SnCu₂Ag (space group Amm2), arsenic on the tin site (site 2 of 2), doped with 25% arsenic; MS2; density of states within about 0.4 eV of the Fermi level: 0.270 states/eV per atom